Computed values

We ran r2SCAN meta-GGA on Cs4F12Pb3Tl [Im-3m] and found that its free-carrier plasma energy without interband screening is 1.52 eV, its energy of the lowest-lying plasmon is 0.78 eV, its onset of interband transitions is 1.07 eV, its transparency window width above the plasmon energy is 0.29 eV, its absorptance averaged over the solar spectrum in the opaque limit is 90 % and its luminous transmittance of a 10 nm thick film is 98 %. When C10H18Cu2N4O10 [P-1] is calculated with r2SCAN+rVV10, the magnetisation μ0M is 0.060 T.